[DFT-PBEsol] hexagonal PtRu₉ in P6̄m2, #187, -1.5% equibiaxial strain in (101̄0), other strain components zero: density of states within about 0.2 eV of the Fermi level = 0.816 states/eV per atom, energy relative to the unstrained cell = 16.21 meV/atom, mean in-plane stress, positive in tension = -13.40 GPa
[TPSS] tetragonal O₂V in I4/mmm, #139, spin-polarized, FM: density of states within about 0.4 eV of the Fermi level = 0.361 states/eV per atom, spin polarisation near the Fermi level = 76.48 %, largest spin moment on one atom = 0.987 μB